{"compound": "Au5 La1 Zn1", "space_group": "I4̄m2", "method": "r2SCAN", "interband ε2 averaged over 800–2500 nm": 41}
{"compound": "V3MoGa2C2", "space_group": "P3m1", "method": "r2SCAN", "interband ε2 averaged over 800–2500 nm": 29}
{"compound": "HfRu2Zn", "space_group": "P4/mmm", "method": "r2SCAN", "interband ε2 averaged over 800–2500 nm": 22}
{"compound": "TiNbCu2Ge4", "space_group": "P4mm", "method": "r2SCAN", "interband ε2 averaged over 800–2500 nm": 31}
{"compound": "Co3 Si7 Y1", "space_group": "R3̄c", "method": "r2SCAN", "interband ε2 averaged over 800–2500 nm": 19}
{"compound": "C1 Mg1 Ti1 Zr2", "space_group": "P4/mmm", "method": "r2SCAN", "interband ε2 averaged over 800–2500 nm": 24}
{"compound": "LaNiRhSbAs", "space_group": "P4/nmm", "method": "r2SCAN", "interband ε2 averaged over 800–2500 nm": 35}
{"compound": "Al2 Mn1 Ti1", "space_group": "Cmcm", "method": "r2SCAN", "interband ε2 averaged over 800–2500 nm": 33}